{"compound": "ZrSnSe4", "space_group": "P2/m", "system": "sheet, 1 layer", "method": "PBE+D3(BJ)", "energy of cleavage [J/m²]": 0.39}
{"compound": "(11-20) AlGa2Sb3 surface", "space_group": "P3m1, No. 156", "system": "t_film = 6.6 Å", "method": "DFT-PBE", "EA [eV]": 4.59}
{"compound": "Co2Fe4NiPd", "space_group": "Pmma, No. 51", "method": "optB88-vdW", "remark": "doubtful: it includes the strain energy of another functional's geometry", "E_mix (ref. Fe2CoNi and Fe2CoPd, both Pmma) [meV atom⁻¹]": 40.22}
{"compound": "antifluorite Li2Te", "space_group": "Fm-3m", "system": "(111) surface, 7.4 Å film", "method": "DFT-PBEsol", "surface energy [J/m²]": 0.27}
{"compound": "(10-10) NiRu surface", "space_group": "R-3m, No. 166", "system": "t_film = 4.5 Å", "method": "DFT-PBEsol", "mean nearest-neighbour distance [Å]": 2.436, "slab thickness d between the centres of the outermost atoms [Å]": 3.438, "minimum interatomic distance [Å]": 2.364}
{"compound": "MnCo2Ni", "space_group": "Pmm2", "method": "r2SCAN+rVV10", "DOS within ~0.2 eV of EF [states/eV per atom]": 0.806, "mean Fermi speed [10⁵ m/s]": 3.005, "spin polarization ratio near the Fermi energy [%]": -63.60, "largest local magnetic moment (spin contribution) [Bohr magnetons]": 3.381}
{"compound": "ordered WS1.75Se0.25", "space_group": "P3m1, No. 156", "system": "point defect As_{Se}, site fraction 1/4", "method": "PBE+D3(BJ)", "length of lattice vector a [Å]": 3.170, "unit-cell parameter c [Å]": 24.36, "⟨dNN⟩ (dopant site, 3-fold coordination) [Å]": 2.554, "relative change in volume per atom [%]": -0.303}
{"compound": "Si3CGe2", "space_group": "P3m1", "method": "DFT-PBEsol", "length of lattice vector a [Å]": 3.645, "unit-cell parameter c [Å]": 9.112, "volumetric mass density [g/cm³]": 3.826, "mean nearest-neighbour distance [Å]": 2.152, "minimum interatomic distance [Å]": 1.904}
{"compound": "GeN8Si3Zr2", "space_group": "Pm, No. 6", "method": "MACE-MPA-0 (machine-learned potential)", "highest zone-center phonon frequency of the computed cell [cm⁻¹]": 757.9}
{"compound": "NiCu6", "space_group": "C2/m", "method": "EAM (force field)", "bulk elastic modulus [GPa]": 146}
{"compound": "SSeW", "system": "point defect Cr_{W} in a sheet, with 25% chromium", "method": "DFT-PBE", "remark": "doubtful", "ionisation energy [eV]": 5.00}
{"compound": "(001) bcc tantalum surface", "system": "t_film = 16.4 Å", "method": "DFT-PBEsol", "mean nearest-neighbour distance [Å]": 2.800, "slab thickness d between the centres of the outermost atoms [Å]": 14.50, "minimum interatomic distance [Å]": 2.738}
{"compound": "Al3GaN3P", "space_group": "P3m1, No. 156", "method": "PET-OMAD-S (machine-learned potential)", "remark": "without LO-TO splitting", "highest optical phonon frequency at Γ [cm⁻¹]": 742}
{"compound": "Al4GaP2Sb3", "space_group": "Cm, No. 8", "system": "point defect Te_{P} (site 1 of 2), site fraction 1/6", "method": "MS2", "remark": "doubtful", "total spin moment ms of the cell [Bohr magnetons]": 0.111, "largest local magnetic moment (spin contribution) [Bohr magnetons]": 0.005}
{"compound": "(001) B20 nickel monosilicide surface", "space_group": "P213, No. 198", "system": "t_film = 11.2 Å", "method": "WC", "work function φ [eV]": 4.67, "experiment": "NiSi (Pnma): work function 4.84 eV (approximate value)"}
{"compound": "(11-20) β-sodium disulfide surface", "space_group": "P63/mmc, No. 194", "system": "t_film = 6.7 Å", "method": "DFT-HSE06", "calculated band gap [eV]": 2.44}